Simulation summary

The etch step HBr(g) → Br (on 1 Al) + H (on 1 N) (HBr splitting its H-Br bond, starting over Al and N) on bare AlN(10-10) (0.93 nm² cell) was studied in r2SCAN+rVV10, where its highest occupied level of the slab relative to the vacuum level before reaction equals -5.85 eV, its position of the slab's lowest empty level prior to reaction, with the vacuum level set to zero equals -2.73 eV and its change in the slab's outward dipole per simulation cell from the unreacted surface to the products before desorption equals -0.30 e Å.

Within r2SCAN+rVV10, the etch step (*O)3Si(CH3) + HF(g) + HF(g) → (*O)3SiF + CH4(g) + HF(g) (HF replacing CH3, with a second HF as the proton's relay) on non-crystalline SiO2 carrying 4.1 Si-CH3 moieties per nm² (at the Si that starts bonded to O at 1.62, O at 1.64, O at 1.67 and C at 1.85 Å, whose 1.85 Å bond breaks, 1.45 nm² cell) (remark: may include the release of crowding strain; one patch of a glass that a learned potential made; one site of one small amorphous model) is found to have a highest occupied energy level of the slab relative to vacuum after the reaction step and removal of any gaseous product of -7.54 eV, a slab LUMO energy vs. vacuum after reaction, with any gas-phase product removed of -1.34 eV and an outward surface dipole change per cell from before to after the step, with any gas-phase product removed of -0.19 e Å.

Within r2SCAN+rVV10, the etch step (*Si)(*SiH)2SiH + NH3(g) → (*Si)(*SiH)SiH(NH2) + *SiH2 (NH3 breaking the Si-Si chain bond) on (110)-oriented silicon in which every top surface atom carries one H atom (1.25 nm² cell) (remark: its k-points omit Γ, so the gap may be too wide) is found to have a highest occupied level of the slab relative to the vacuum level before reaction of -5.31 eV and a position of the slab's lowest empty level prior to reaction, with the vacuum level set to zero of -3.23 eV.

Within r2SCAN+rVV10, fluorinated α-Al2O3(0001), with 15.3 bridging F per nm², after replacing 0.7 O per nm² by 2 F each (1.37 nm² cell) (remark: a rebuilt layer, which a real surface needn't reach) is found to have a highest occupied state of the slab relative to the vacuum level of -8.66 eV and a conduction band minimum of the slab relative to vacuum of -1.77 eV.

Within r2SCAN+rVV10, a-HfO2, surface OH number density = 6.7 per nm² (1.20 nm² cell) (remark: one patch of a glass that a learned potential made) is found to have a highest occupied state of the slab relative to the vacuum level of -5.67 eV and a conduction band minimum of the slab relative to vacuum of -1.39 eV.

HF-modified wurtzite ZnO(10-10) (0.7 molecules/nm² adsorbed on the clean surface) (1.34 nm² cell) was studied in HSE06//r2SCAN+rVV10, where its highest occupied state of the slab relative to the vacuum level equals -6.78 eV and its conduction band minimum of the slab relative to vacuum equals -4.22 eV.

initially clean monoclinic ZrO2(-111) with 6.8 O per nm² each replaced by 2 Br (1.33 nm² cell) was studied in HSE06//r2SCAN+rVV10 (remark: a rebuilt layer, which a real surface needn't reach), where its highest occupied state of the slab relative to the vacuum level equals -7.69 eV and its conduction band minimum of the slab relative to vacuum equals -4.07 eV.

The reaction H2S → SH* + H* (dissociative adsorption) on bare amorphous InGaZnO4 (1.16 nm² cell) was studied in r2SCAN+rVV10 (remark: one patch of a glass that a learned potential made), where its highest occupied level of the slab relative to the vacuum level before the reaction equals -7.24 eV, its slab ε_LUMO referenced to the vacuum level (before reaction) equals -5.32 eV and its change in the cell's outward dipole (with the products adsorbed, from the surface before the step) equals 0.43 e Å.